Calculated properties

Q: What does HSE give for interstitial Co in α-Al2O3 (space group R-3c) (in its lowest form at each charge) (remark: not checked against measurements)?
A: The triple donor level (3+/2+) above E<sub>v</sub> is 2.06 eV, the d(E<sub>T</sub> − E<sub>V</sub>)/dp, +3/+2 level is -2 meV/GPa and the pressure coefficient of the energy separation from the (+3/+2) level up to the CBM is 53 meV/GPa.

Task: estimate the B2GP-PLYP-D3(BJ)//ωB97X-D3(BJ) result for the gas-phase dissociative electron attachment e⁻ + SnMe2(OMe)2 → SnMe2(OMe)⁻ + OCH3 (remark: not checked against measurements).
Answer: 0 K thermochemical threshold energy 1.56 eV

Q: What does r²SCAN ΔSCF give for an O atom (neighbours Ga at 1.81 Å (which has 4 O), Ga at 1.85 Å (4 O), Zn at 1.95 Å (4 O)) in amorphous InGaZnO4 (cooled at 3 K/ps) (defect-free, quenched sample 4) (remark: not checked against measurements; a learned potential made the glass)?
A: The O 1s core-level shift (CLS) from the mean O binding energy in the pristine film is -0.11 eV.

Task: estimate the LDA on r²SCAN geometries result for the stacking fault (4,3) on (0001) in SiC (space group P63mc) (6H polytype, Zhdanov numbers counted towards the Si face).
Answer: potential energy offset for electrons across the fault, cation-face side minus anion-face side -0.044 eV